Simulation summary

[hybrid DFT (HSE06)] alpha-quartz O₂Si [P3₂21, #154], V_O–V_Si center, charge +1, spin 1/2, about C1 symmetry, nucleus: O with 1 O at 1.32 Å and 1 Si at 1.90 Å, part of the defect and with the most spin (remark: this charge is never the stable one): smallest-magnitude principal value of the ¹⁷O hyperfine tensor = 32.5 MHz, principal component of A(¹⁷O) with the second-largest magnitude = 37.2 MHz, ¹⁷O principal hyperfine coupling constant (largest in magnitude) = -232 MHz, core-polarisation term of the isotropic ¹⁷O HFCC = 74.0 MHz
[hybrid DFT (HSE06)] monoclinic HfO₂ [P2₁/c, #14], point defect Cr_Hf, charge 0, spin 1, about C1 symmetry, nucleus: O with 1 Cr at 2.06 Å and 3 Hf at 2.17 to 2.26 Å, 2.06 Å from the atom with the most spin: smallest-magnitude principal value of the ¹⁷O hyperfine tensor = 0.79 MHz, principal component of A(¹⁷O) with the second-largest magnitude = -2.58 MHz, ¹⁷O principal hyperfine coupling constant (largest in magnitude) = 5.80 MHz, core-polarisation term of the isotropic ¹⁷O HFCC = -1.59 MHz
[hybrid DFT (HSE06)] α-Al2O3 [R-3c], Ge on Al's site, charge -2, spin 1/2, about C3 symmetry, nucleus: O with 3 Al at 1.78 to 1.86 Å, 2.73 Å from the atom with the most spin, mean of 3 alike (remark: this charge is never the stable one): smallest-magnitude principal value of the ¹⁷O hyperfine tensor = -29.4 MHz, principal component of A(¹⁷O) with the second-largest magnitude = -29.4 MHz, ¹⁷O principal hyperfine coupling constant (largest in magnitude) = -43.2 MHz, core-polarisation term of the isotropic ¹⁷O HFCC = 3.09 MHz